Simulation summary

We ran GGA-PBEsol on a substitutional I impurity at the Se site (ISe) (next to 1 Ag and 3 Cr) in ZnAgCr<sub>4</sub>Se<sub>8</sub> (space group I-4m2) (1 out of 16) and found that its electronic density of states near the Fermi level (within about 0.4 eV) is 0.269 states/eV per atom, its spin polarization P close to the Fermi level is 77.72 %, its total spin magnetic moment of the cell is 23.02 Bohr magnetons and its maximum local spin moment is 2.869 Bohr magnetons. When P substituting for Te (site 2 of 2) in La6GeTe3S2 (space group C2/m) (1 in 9) is calculated with DFT-LDA, the electronic density of states near the Fermi level (within about 0.4 eV) is 0.419 states/eV per atom.